First-principles data

| Compound | Symmetry | Case | Theory | Remark | Hole capture cross-section σp at 300 K via direct multiphonon emission, defect charge q = +1 before capture [cm²] |
|---|---|---|---|---|---|
| monoclinic hafnium oxide | P21/c, monoclinic | Ag at an interstitial site, net spin 1 μB at charge +2 and 0 μB at charge +1 | HISS + one-dimensional multiphonon theory with HSE06 coupling | one vibration describes it poorly; the host also self-traps holes; such values missed their lab check badly, and real capture can be far faster | 4.5e-18 |